Simulation summary

Sn3Ge2SiN8 [No. 6] / AM05 / electron band mass 0.20 m0